Calculated properties

GaHf3N2 (space group P63/mmc), (10-12) surface by r2SCAN -> E_surf 1.95 J/m^2
alpha-Y2Si2O7, H in an interstitial position by r²SCAN, against HSE06's band edges -> E_C − E_D 2.52 eV, acceptor energy level E_A measured from the top of the valence band 4.02 eV, ionization energy of the deepest defect level, measured from the nearer band edge 2.52 eV, formation energy of interstitial H⁺ with the Fermi level at the valence band maximum (H2 gas reference) -2.30 eV
Ba3Si6O12N2 (space group P-3) by HSE06 -> theoretical energy band gap 6.35 eV [expt.: optical gap 5.25 eV (powder, Tauc plot with exponent 1/2, diffuse reflectance)]
orthorhombic Ru2Si3, Fe in an interstitial position by r2SCAN -> binding energy (BE) of one additional Fe atom -1.73 eV, relaxation volume of one Fe interstitial 9.2 Å³, total magnetic moment of the cell with one extra Fe atom relative to the pristine cell 2 Bohr magnetons
V3La5O7S6 (space group Pmmn, orthorhombic) by r2SCAN (remark: the magnetic order is undecided) -> magnetic moment 0.19 μ_B/atom
Hf3Mg (space group Pm-3m, cubic) by r2SCAN -> K_0 93 GPa
Cd2K2O3 (space group P21/c, monoclinic) by DD-RSH-CAM with spin-orbit coupling -> theoretical energy band gap 3.07 eV
CoRaO3 (space group C2/m, monoclinic) by r2SCAN (remark: the magnetic order is undecided) -> largest atomic magnetic moment 0.80 Bohr magnetons, saturation magnetization 0.18 T, min(E_non-FM) − E_FM 2 meV per magnetic atom
MoPa4Sr7F44 (space group P1, triclinic) by HSE06 -> theoretical energy band gap 3.50 eV
Cu2AgAsTe4 (space group I-42m, tetragonal) by r²SCANh -> magnetic moment 0.00 μ_B/atom
La5Ge4 (space group Pnma, orthorhombic) by r²SCAN+rVV10 -> magnetic moment 0.10 μ_B/atom
Hf16Mo16C32N (space group R3m, rhombohedral), spin-unpolarized by r2SCAN -> cell volume per atom 11.4 A^3/atom
Ti3CN2 (space group Immm, orthorhombic), neutral vacancy on the N sublattice by r2SCAN -> net magnetic moment of the vacancy supercell relative to the pristine supercell 0.00 Bohr magnetons
Ni16GeP5(1-20) surface (space group P-1, triclinic), spin-unpolarized by r2SCAN -> E_surf 1.94 J/m^2
Rh2BaB2(001) surface (space group I4/mmm, tetragonal) by r2SCAN -> meta-GGA (r2SCAN) adsorption energy for *H -0.90 eV, meta-GGA (r2SCAN) adsorption energy for *S -2.199 eV, r2SCAN adsorption energy of H relative to that of S 1.30 eV
AuTa11N12 (space group R32), (10-10) surface by r2SCAN -> electron work function 4.22 eV
AgMg2Sc (space group F-43m, cubic) by r2SCAN -> cell volume per atom 20.0 A^3/atom
MnBO3 (space group C2/c), transition: Curie by HSE06 fit to orders -> Curie-Weiss temperature from HSE06 energy mapping -15 K
Ir2ThSi2 (space group P4/nmm, tetragonal) by RPBE (remark: −4.36 eV on another face) -> difference in adsorption energy (O minus OOH) calculated with the RPBE functional -3.49 eV
Sc5Ge3 (space group P63/mcm), (11-22) surface by r2SCAN -> electron work function 3.52 eV
CdKGeAs2 (space group P-1, triclinic) by r²SCAN+rVV10, for its lowest face -> surface energy 0.37 J/m^2, ionisation potential (IP) of the facet 2.71 eV
β-V2O5 (space group P21/m), Sn on V's site by the study of a defect (r²SCAN+rVV10, against HSE06's band edges) -> E_form (mid-gap Fermi level, growth conditions favoring the defect) 2.21 eV
Mg4ThTi5O16 (space group Cm) by r²SCANh -> E_f -3.21 eV atom⁻¹
In2Se2S (space group R3m, rhombohedral) by r²SCAN with spin-orbit coupling -> r2SCAN Rashba fraction of the CBM spin texture 100 %, fraction of the CBM spin texture along a single axis (r2SCAN) 50 %, r²SCAN-calculated overall uniaxial share of spin polarisation at the conduction band edge 50 %, valley splitting at the valence band maximum (r2SCAN) 0.000 meV
Ti8NiCa3F40(100) surface (space group Cm, monoclinic) by r2SCAN -> E_surf 0.21 J/m^2
Al2ZnTe4 (space group I-4, tetragonal), neutral vacancy on the Al sublattice, Al-rich chemical potentials by r²SCAN+rVV10 -> formation energy 2.81 eV
SiAsS (space group P-1), (001) surface by r²SCAN+rVV10 -> E_surf 0.14 J/m^2
AlCu2La2 (space group P4/mbm, tetragonal) by r²SCAN+rVV10 -> K_0 64 GPa
AlCa3O(211) surface (space group Pm-3m, cubic) by r2SCAN -> electron work function 2.81 eV
ZnYRbTe3(041) surface (space group Cmcm, orthorhombic) by r2SCAN -> E_surf 0.30 J/m^2
Fe5Sn (space group C2/m), (21-1) surface by r2SCAN -> electron work function 3.89 eV
scheelite HfGeO4 by a search for hops corrected in HSE06 (with a learned potential, which alone relaxed some or all structures) -> HSE06 hydrogen interstitial migration energy for three-dimensional diffusion 0.534 eV